## PdZn8 (I4/mmm)
MACE-MPA-0 (machine-learned potential) results
mean atomic volume: 14.6 A^3/atom